Relaxed structures from a DFT study of Au on Ge's site at the perfect screw dislocation in Ge (Fd-3m)

They can include metastable forms and reference structures, such as a clean host or a free molecule. Learned potentials proposed many of the starting structures, and made any amorphous part.

The defect in the dipole's cell (AuGe575, charge -1), relaxed in r2SCAN:
576
Lattice="21.2816 -19.7002 2.0054 20.7081 19.7002 -2.014 0 0 16.0607" pbc="T T T"
Ge 30.176 10.246 -1.001
Ge 27.845 9.462 -0.771
Ge 13.867 6.912 -0.663
Ge 13.869 9.372 -0.734
Ge 25.532 6.182 -0.558
Ge 16.186 10.215 -0.588
Ge 23.177 10.283 -0.567
Ge 16.179 12.677 -0.558
Ge 25.488 13.586 -0.607
Ge 18.557 6.14 -0.49
Ge 20.872 6.982 -0.478
Ge 20.858 9.442 -0.525
Ge 23.166 12.745 -0.516
Ge 18.496 13.514 -0.476
Ge 18.591 3.682 -0.342
Ge 18.467 15.973 -0.342
Ge 20.776 16.823 -0.314
Ge 20.711 19.28 -0.059
Ge 14.192 -0.475 0.05
Ge 27.936 -0.395 0.043
Ge 16.45 0.38 -0.033
Ge 40.798 0.404 0.001
Ge 5.837 0.471 0.086
Ge 25.741 -3.673 0.413
Ge 14.115 -2.939 0.374
Ge 5.716 2.92 0.374
Ge 36.098 3.675 0.412
Ge 28.055 -2.835 0.548
Ge 30.194 0.415 0.525
Ge 33.806 2.814 0.592
Ge 8.049 3.671 0.629
Ge 11.826 -6.298 0.748
Ge 11.836 -3.877 0.667
Ge 8.048 6.151 0.731
Ge 30.459 -6.96 0.862
Ge 31.359 6.96 0.88
Ge 10.36 9.425 1.004
Ge 31.358 9.422 0.955
Ge 9.472 -6.992 1.085
Ge 10.362 6.957 1.088
Ge 32.761 -6.102 1.19
Ge 32.726 -3.592 1.238
Ge 29.017 6.224 1.202
Ge 12.692 10.217 1.219
Ge 29.01 3.782 1.272
Ge 26.68 10.282 1.283
Ge 26.675 12.752 1.346
Ge 7.065 -2.778 1.438
Ge 12.755 2.8 1.403
Ge 15.053 6.109 1.392
Ge 17.362 9.406 1.435
Ge 24.352 9.465 1.423
Ge 15.002 13.506 1.431
Ge 15.074 3.647 1.548
Ge 22.046 6.166 1.538
Ge 17.373 6.946 1.49
Ge 24.363 7.005 1.457
Ge 19.68 10.245 1.481
Ge 19.666 12.704 1.524
Ge 21.981 13.545 1.516
Ge 4.75 -3.645 1.562
Ge 35.076 -2.885 1.555
Ge 26.716 2.898 1.594
Ge 10.757 -0.568 1.674
Ge 19.765 2.857 1.702
Ge 22.073 3.705 1.678
Ge 21.948 16.003 1.66
Ge 34.951 -0.424 1.841
Ge 26.652 0.437 1.929
Ge 17.543 -0.452 2.036
Ge 24.388 -0.408 2.003
Ge 2.288 0.437 1.987
Ge 12.973 0.371 1.964
Ge 19.846 0.402 1.982
Ge 37.288 0.386 1.987
Ge 6.977 -0.342 2.114
Ge 20.037 -16.84 2.275
Ge 22.344 -15.987 2.297
Ge 22.233 -3.699 2.306
Ge 17.595 -2.91 2.278
Ge 22.321 -13.527 2.433
Ge 19.958 -6.994 2.44
Ge 22.269 -6.154 2.449
Ge 15.287 -3.756 2.383
Ge 24.537 -2.852 2.351
Ge 37.265 2.835 2.358
Ge 4.545 3.739 2.388
Ge 17.673 -12.741 2.477
Ge 24.636 -12.686 2.51
Ge 17.659 -10.287 2.531
Ge 24.634 -10.225 2.543
Ge 19.973 -9.45 2.484
Ge 15.3 -6.214 2.524
Ge 15.36 -13.572 2.577
Ge 26.955 -6.922 2.618
Ge 10.625 -2.894 2.613
Ge 12.985 -9.502 2.739
Ge 26.95 -9.381 2.684
Ge 12.987 -7.05 2.742
Ge 29.309 -3.646 2.683
Ge 32.562 3.679 2.685
Ge 29.292 -6.12 2.81
Ge 9.204 3.007 2.762
Ge 32.548 6.135 2.826
Ge 9.105 0.596 3.046
Ge 30.177 10.261 3.02
Ge 30.081 0.614 3.088
Ge 33.968 -7.021 3.201
Ge 8.299 -6.133 3.163
Ge 30.207 3.029 3.244
Ge 11.552 6.116 3.166
Ge 8.316 -3.658 3.283
Ge 31.624 -2.865 3.331
Ge 11.556 3.645 3.313
Ge 27.855 6.995 3.273
Ge 13.863 9.406 3.28
Ge 27.85 9.462 3.264
Ge 13.874 6.939 3.354
Ge 16.188 10.224 3.423
Ge 23.174 10.274 3.445
Ge 16.175 12.685 3.45
Ge 25.483 13.573 3.395
Ge 18.548 6.132 3.523
Ge 25.53 6.191 3.462
Ge 20.866 6.976 3.533
Ge 20.854 9.436 3.488
Ge 23.164 12.735 3.495
Ge 18.493 13.521 3.537
Ge 36.259 -3.73 3.56
Ge 3.545 -2.841 3.631
Ge 16.266 2.821 3.618
Ge 25.548 3.733 3.594
Ge 38.576 -2.901 3.685
Ge 23.24 2.889 3.71
Ge 18.579 3.672 3.669
Ge 18.465 15.981 3.673
Ge 20.774 16.826 3.703
Ge 38.531 -0.443 3.931
Ge 27.943 -0.344 3.919
Ge 3.382 -0.395 3.981
Ge 21.005 -0.422 4.023
Ge 16.311 0.374 3.99
Ge 23.287 0.435 3.992
Ge 33.974 0.389 4.011
Ge 40.836 0.403 3.99
Ge 20.703 19.28 3.983
Ge 13.991 -0.489 4.099
Ge 5.64 0.456 4.065
Ge 23.522 -16.809 4.276
Ge 18.869 -16.023 4.324
Ge 18.762 -3.729 4.304
Ge 21.066 -2.876 4.28
Ge 18.789 -6.186 4.441
Ge 25.742 -3.644 4.423
Ge 14.112 -2.938 4.388
Ge 31.772 -0.569 4.356
Ge 5.715 2.92 4.39
Ge 36.071 3.648 4.433
Ge 18.838 -13.562 4.462
Ge 25.809 -13.504 4.52
Ge 21.153 -12.719 4.453
Ge 21.143 -10.258 4.494
Ge 23.461 -9.417 4.536
Ge 16.476 -7.025 4.521
Ge 23.452 -6.955 4.483
Ge 28.059 -2.786 4.54
Ge 14.172 -12.775 4.632
Ge 16.482 -9.482 4.555
Ge 25.771 -6.111 4.579
Ge 11.779 -3.689 4.643
Ge 33.75 2.81 4.591
Ge 28.13 -12.687 4.694
Ge 14.168 -10.323 4.699
Ge 28.13 -10.23 4.707
Ge 11.78 -6.169 4.75
Ge 7.994 3.858 4.684
Ge 8.003 6.278 4.761
Ge 30.466 -6.983 4.884
Ge 31.355 6.966 4.897
Ge 30.459 -9.444 4.96
Ge 10.365 9.429 5.02
Ge 31.355 9.428 4.972
Ge 9.465 -6.972 5.111
Ge 10.358 6.969 5.095
Ge 32.822 -6.289 5.21
Ge 32.829 -3.868 5.275
Ge 29.037 6.169 5.255
Ge 12.696 10.207 5.267
Ge 26.664 10.303 5.295
Ge 7.074 -2.819 5.42
Ge 29.04 3.7 5.356
Ge 15.05 6.099 5.407
Ge 17.36 9.405 5.449
Ge 24.346 9.467 5.439
Ge 26.659 12.762 5.364
Ge 12.768 2.761 5.451
Ge 17.371 6.942 5.506
Ge 24.354 7.007 5.475
Ge 19.681 10.244 5.495
Ge 19.668 12.706 5.537
Ge 15.014 13.49 5.458
Ge 21.987 13.548 5.529
Ge 4.755 -3.665 5.564
Ge 35.107 -2.927 5.588
Ge 26.713 2.921 5.614
Ge 15.083 3.629 5.57
Ge 22.038 6.17 5.552
Ge 9.073 0.549 5.689
Ge 19.757 2.86 5.714
Ge 22.064 3.712 5.692
Ge 21.956 16.008 5.673
Ge 35.183 -0.462 5.927
Ge 26.798 0.471 5.921
Ge 17.537 -0.454 6.003
Ge 6.857 -0.391 5.981
Ge 24.49 -0.39 6.016
Ge 19.82 0.405 5.973
Ge 37.446 0.377 6.009
Ge 12.858 0.326 6.13
Ge 2.294 0.434 6.053
Ge 20.052 -16.842 6.287
Ge 22.357 -15.995 6.31
Ge 22.243 -3.69 6.322
Ge 17.584 -2.908 6.285
Ge 22.33 -13.534 6.448
Ge 15.281 -3.757 6.403
Ge 24.554 -2.838 6.373
Ge 37.28 2.821 6.365
Ge 4.544 3.738 6.401
Ge 17.661 -12.754 6.497
Ge 24.644 -12.692 6.526
Ge 17.652 -10.294 6.547
Ge 19.969 -9.453 6.503
Ge 19.958 -6.994 6.459
Ge 15.299 -6.215 6.532
Ge 22.274 -6.15 6.467
Ge 15.343 -13.592 6.602
Ge 24.634 -10.234 6.558
Ge 26.949 -6.953 6.625
Ge 9.203 2.873 6.63
Ge 12.979 -9.491 6.725
Ge 26.959 -9.419 6.691
Ge 12.978 -7.033 6.709
Ge 29.268 -3.667 6.671
Ge 32.511 3.641 6.722
Ge 29.273 -6.137 6.817
Ge 10.627 -3.022 6.777
Ge 32.525 6.115 6.838
Ge 31.733 -0.626 6.964
Ge 30.172 10.257 7.035
Ge 10.727 -0.612 7.063
Ge 8.279 -6.129 7.189
Ge 31.624 -3.038 7.207
Ge 11.53 6.111 7.175
Ge 33.98 -7.041 7.278
Ge 8.276 -3.659 7.332
Ge 11.514 3.637 7.297
Ge 27.833 7.038 7.261
Ge 13.869 9.371 7.302
Ge 27.837 9.485 7.264
Ge 30.196 2.885 7.369
Ge 13.867 6.911 7.37
Ge 16.187 10.212 7.442
Ge 25.489 13.582 7.423
Ge 18.557 6.142 7.542
Ge 25.523 6.195 7.476
Ge 20.858 9.443 7.507
Ge 23.178 10.283 7.464
Ge 16.18 12.673 7.476
Ge 23.165 12.745 7.515
Ge 36.279 -3.753 7.589
Ge 3.563 -2.845 7.638
Ge 16.286 2.83 7.646
Ge 25.54 3.739 7.618
Ge 20.873 6.983 7.554
Ge 18.496 13.511 7.557
Ge 38.585 -2.91 7.713
Ge 23.232 2.893 7.72
Ge 18.593 3.684 7.691
Ge 18.468 15.97 7.696
Ge 20.777 16.821 7.718
Ge 33.861 0.317 7.893
Ge 38.55 -0.456 7.996
Ge 3.52 -0.396 8.008
Ge 20.975 -0.42 8.017
Ge 27.839 -0.392 8.031
Ge 16.453 0.384 8.002
Ge 23.272 0.436 7.97
Ge 40.826 0.404 8.027
Ge 20.714 19.276 7.979
Ge 14.194 -0.472 8.083
Ge 5.838 0.469 8.116
Ge 23.52 -16.808 8.303
Ge 18.875 -16.022 8.331
Ge 18.753 -3.726 8.314
Ge 21.057 -2.876 8.289
Ge 30.053 0.558 8.279
Ge 25.745 -3.666 8.437
Ge 14.115 -2.935 8.406
Ge 5.716 2.918 8.405
Ge 36.073 3.62 8.435
Ge 18.842 -13.564 8.475
Ge 25.812 -13.504 8.545
Ge 21.156 -12.722 8.463
Ge 21.144 -10.263 8.507
Ge 23.46 -9.422 8.549
Ge 16.464 -7.029 8.536
Ge 23.449 -6.963 8.497
Ge 18.779 -6.186 8.454
Ge 14.15 -12.775 8.65
Ge 16.473 -9.489 8.571
Ge 25.769 -6.128 8.59
Ge 28.063 -2.822 8.578
Ge 33.758 2.753 8.567
Ge 14.146 -10.306 8.71
Ge 11.836 -3.874 8.7
Ge 8.049 3.669 8.659
Ge 28.125 -12.668 8.76
Ge 28.127 -10.215 8.753
Ge 11.826 -6.293 8.781
Ge 8.047 6.149 8.762
Ge 30.462 -6.975 8.895
Ge 31.356 6.968 8.918
Ge 30.462 -9.441 8.976
Ge 10.358 9.421 9.037
Ge 31.36 9.43 8.987
Ge 9.472 -6.983 9.12
Ge 10.361 6.953 9.119
Ge 32.786 -6.191 9.234
Ge 29.002 6.273 9.248
Ge 32.789 -3.728 9.312
Ge 28.997 3.853 9.329
Ge 12.691 10.203 9.266
Ge 26.679 10.286 9.325
Ge 12.756 2.801 9.435
Ge 15.052 6.112 9.427
Ge 26.674 12.755 9.383
Ge 7.062 -2.777 9.469
Ge 17.373 6.947 9.522
Ge 24.362 7.01 9.496
Ge 17.361 9.406 9.468
Ge 24.351 9.47 9.457
Ge 19.679 10.245 9.514
Ge 15.004 13.492 9.472
Ge 21.981 13.545 9.548
Ge 4.748 -3.647 9.593
Ge 35.11 -2.938 9.602
Ge 26.717 2.915 9.624
Ge 15.074 3.649 9.582
Ge 22.046 6.168 9.573
Ge 19.665 12.704 9.558
Ge 10.756 -0.566 9.706
Ge 19.769 2.859 9.737
Ge 22.077 3.707 9.717
Ge 21.946 16.003 9.694
Ge 35.024 -0.489 9.907
Ge 24.382 -0.397 10.031
Ge 2.289 0.435 10.02
Ge 12.973 0.373 9.996
Ge 19.848 0.405 10.024
Ge 37.331 0.37 10.004
Ge 26.643 0.452 9.96
Ge 17.545 -0.451 10.073
Ge 6.973 -0.342 10.147
Ge 20.044 -16.842 10.306
Ge 22.348 -15.987 10.328
Ge 22.231 -3.701 10.33
Ge 17.596 -2.909 10.31
Ge 15.288 -3.754 10.414
Ge 24.533 -2.846 10.372
Ge 37.26 2.818 10.388
Ge 4.544 3.738 10.418
Ge 22.323 -13.529 10.464
Ge 17.656 -12.768 10.509
Ge 24.636 -12.688 10.54
Ge 19.964 -9.463 10.514
Ge 19.952 -7.003 10.468
Ge 22.265 -6.159 10.477
Ge 15.336 -13.611 10.603
Ge 17.647 -10.306 10.56
Ge 24.633 -10.228 10.573
Ge 26.952 -6.929 10.645
Ge 15.301 -6.212 10.555
Ge 10.624 -2.892 10.645
Ge 26.948 -9.385 10.712
Ge 29.308 -3.662 10.701
Ge 32.557 3.629 10.707
Ge 12.986 -9.498 10.77
Ge 12.988 -7.047 10.774
Ge 29.286 -6.131 10.836
Ge 9.202 3.007 10.794
Ge 32.55 6.1 10.844
Ge 30.135 0.568 10.879
Ge 9.103 0.597 11.078
Ge 30.178 10.261 11.053
Ge 8.298 -6.129 11.198
Ge 30.209 2.973 11.237
Ge 11.55 6.117 11.199
Ge 33.97 -7.04 11.265
Ge 8.313 -3.654 11.316
Ge 31.632 -2.917 11.298
Ge 11.554 3.645 11.345
Ge 27.86 7 11.33
Ge 13.861 9.406 11.325
Ge 27.851 9.465 11.31
Ge 13.873 6.939 11.392
Ge 25.483 13.574 11.43
Ge 25.534 6.193 11.499
Ge 20.854 9.436 11.52
Ge 16.188 10.221 11.459
Ge 23.173 10.276 11.48
Ge 16.174 12.68 11.491
Ge 23.163 12.737 11.528
Ge 36.26 -3.75 11.623
Ge 16.267 2.821 11.649
Ge 25.562 3.734 11.634
Ge 18.548 6.133 11.555
Ge 20.866 6.977 11.567
Ge 18.491 13.52 11.573
Ge 38.573 -2.907 11.726
Ge 3.543 -2.842 11.663
Ge 23.253 2.889 11.747
Ge 18.58 3.673 11.702
Ge 18.46 15.981 11.713
Ge 20.769 16.826 11.738
Ge 28.01 -0.34 11.894
Ge 38.519 -0.45 11.982
Ge 3.379 -0.396 12.016
Ge 33.973 0.341 12.021
Ge 16.311 0.374 12.023
Ge 23.312 0.435 12.038
Ge 40.825 0.398 12.026
Ge 20.689 19.281 12.021
Ge 13.992 -0.488 12.132
Ge 21.022 -0.42 12.061
Ge 5.637 0.457 12.099
Ge 31.769 -0.625 12.204
Ge 23.521 -16.811 12.308
Ge 18.863 -16.03 12.35
Ge 18.766 -3.731 12.334
Ge 21.073 -2.877 12.31
Ge 25.737 -3.646 12.437
Ge 14.112 -2.937 12.419
Ge 5.713 2.921 12.422
Ge 18.835 -13.57 12.493
Ge 21.15 -12.723 12.481
Ge 21.14 -10.263 12.524
Ge 16.476 -7.03 12.55
Ge 23.449 -6.958 12.51
Ge 18.79 -6.189 12.471
Ge 28.047 -2.785 12.544
Ge 36.065 3.635 12.462
Ge 25.808 -13.506 12.551
Ge 16.48 -9.49 12.585
Ge 23.457 -9.421 12.564
Ge 25.767 -6.114 12.603
Ge 33.753 2.771 12.617
Ge 14.167 -12.791 12.661
Ge 28.129 -12.689 12.724
Ge 14.165 -10.335 12.726
Ge 28.127 -10.232 12.737
Ge 11.779 -3.688 12.674
Ge 7.992 3.859 12.716
Ge 11.781 -6.168 12.781
Ge 8.002 6.28 12.793
Ge 30.455 -6.983 12.918
Ge 31.368 6.942 12.924
Ge 30.454 -9.444 12.99
Ge 31.359 9.41 12.996
Ge 9.466 -6.971 13.143
Ge 10.355 6.973 13.127
Ge 10.361 9.435 13.053
Ge 32.8 -6.264 13.255
Ge 32.785 -3.832 13.312
Ge 29.064 6.112 13.285
Ge 12.687 10.227 13.305
Ge 26.665 10.304 13.334
Ge 29.09 3.618 13.398
Ge 15.05 6.095 13.439
Ge 26.66 12.762 13.399
Ge 7.072 -2.817 13.452
Ge 12.766 2.761 13.482
Ge 17.371 6.941 13.538
Ge 24.356 7.005 13.508
Ge 17.361 9.404 13.482
Ge 24.347 9.466 13.472
Ge 19.681 10.245 13.527
Ge 15.007 13.497 13.493
Ge 4.754 -3.664 13.597
Ge 35.077 -2.919 13.629
Ge 26.742 2.905 13.647
Ge 15.082 3.627 13.6
Ge 22.039 6.169 13.584
Ge 19.669 12.706 13.568
Ge 21.987 13.55 13.561
Ge 9.072 0.549 13.72
Ge 19.76 2.859 13.745
Ge 22.068 3.71 13.723
Ge 21.956 16.011 13.704
Ge 17.542 -0.456 14.033
Ge 35.099 -0.466 14.023
Ge 6.856 -0.389 14.012
Ge 19.827 0.403 14.005
Ge 37.384 0.368 14.046
Ge 26.899 0.458 13.952
Ge 24.56 -0.391 14.051
Ge 2.284 0.433 14.087
Ge 12.855 0.326 14.16
Ge 20.042 -16.848 14.319
Ge 22.348 -16 14.338
Ge 17.588 -2.91 14.314
Ge 15.283 -3.76 14.432
Ge 22.253 -3.688 14.352
Ge 24.568 -2.841 14.401
Ge 37.269 2.819 14.403
Ge 4.54 3.738 14.431
Ge 22.324 -13.541 14.476
Ge 17.659 -12.758 14.527
Ge 19.969 -9.454 14.533
Ge 19.961 -6.994 14.489
Ge 22.277 -6.149 14.496
Ge 15.342 -13.602 14.631
Ge 24.637 -12.7 14.555
Ge 17.652 -10.297 14.578
Ge 24.625 -10.244 14.587
Ge 15.3 -6.218 14.561
Ge 26.946 -9.432 14.721
Ge 12.979 -7.038 14.737
Ge 26.93 -6.972 14.651
Ge 29.203 -3.695 14.668
Au 31.553 -0.455 14.721
Ge 9.203 2.874 14.661
Ge 12.98 -9.498 14.753
Ge 10.627 -3.023 14.807
Ge 32.553 3.621 14.765
Ge 29.245 -6.158 14.851
Ge 32.535 6.097 14.869
Ge 10.726 -0.613 15.093
Ge 8.279 -6.13 15.22
Ge 31.481 -2.905 15.157
Ge 11.53 6.112 15.204
Ge 33.965 -7.012 15.317
Ge 11.513 3.638 15.327
Ge 27.849 7.005 15.282
Ge 8.276 -3.66 15.362
Ge 30.279 2.738 15.4
Ge 36.258 -3.746 15.624
Ge 25.551 3.724 15.643
Ge 38.566 -2.903 15.747
Ge 3.563 -2.843 15.668
Ge 16.285 2.827 15.674
Ge 23.239 2.887 15.748
Ge 3.518 -0.393 16.038
Ge 20.993 -0.422 16.043
Ge 38.509 -0.448 16.03
Ge 23.301 0.429 15.991
Ge 33.675 0.406 15.961
Ge 23.514 -16.808 16.333
Ge 18.758 -3.724 16.344
Ge 21.065 -2.876 16.319
Ge 18.865 -16.024 16.362
Ge 18.842 -13.564 16.506
Ge 21.154 -12.722 16.491
Ge 21.143 -10.263 16.538
Ge 23.448 -6.964 16.53
Ge 18.782 -6.184 16.485
Ge 25.81 -13.503 16.575
Ge 16.475 -9.488 16.601
Ge 23.458 -9.423 16.579
Ge 16.466 -7.029 16.566
Ge 25.767 -6.134 16.621
Ge 14.155 -12.776 16.68
Ge 14.149 -10.308 16.738
Ge 28.123 -12.664 16.791
Ge 28.126 -10.21 16.783
Ge 30.462 -9.43 17.009
